First-principles data

Crystal, Symmetry, System, Method, Result
Ga2Al2BP5, #160, +0.5% biaxial strain in the (10-10) plane, r2SCAN, "energy relative to the unstrained cell 0.602 meV/atom; mean in-plane stress, positive in tension 1.026 GPa"
B2PAs, #122, -0.8% biaxial strain in the (100) plane, r2SCAN, "energy relative to the unstrained cell 1.956 meV/atom; mean in-plane stress, positive in tension -3.022 GPa"
wurtzite magnesium selenide, -, +1.5% biaxial strain in the (11-20) plane, PET-OMat-S (machine-learned potential), "energy relative to the unstrained cell 2.568 meV/atom; mean in-plane stress, positive in tension 1.027 GPa"
B3N2P, #119, -1.6% uniaxial strain along [110], GAM, "energy relative to the unstrained cell 3.244 meV/atom; uniaxial stress, positive in tension -7.987 GPa"